* Ni12Sn3Bi in P4/mmm: PBEsol elastic constant C33 271.1 GPa, elastic constant C44 96.88 GPa, Poisson's ratio (Hill average) 0.302
* Ru2CoAl3 in I4/mmm: HSE06 elastic constant C33 393.9 GPa, elastic constant C44 134.1 GPa, Poisson's ratio (Hill average) 0.240